First-principles data

Task: estimate the HSE06 result for Ag2Zn2AlGaTe6 [P1] (at 1.5 GPa).
Answer: theoretical band gap 1.2 eV